DFT results

With r²SCAN+rVV10, we obtain for amorphous Zr/Hf-doped La$_{2}$O$_{3}$ (13 cation % Zr and 7 cation % Hf) (remark: a learned potential made the glass; this method failed its lab check; its conductivities tend to be low) a Allen-Feldman thermal conductivity (600 K) of 0.833 W/(m K).
With r²SCAN with HSE06's shift, we obtain for amorphous germanium-arsenic-selenium (14 at.% Ge, 17 at.% As and 69 at.% Se) (remark: a learned potential made the glass) a refractive index at 1550 nm of 2.580.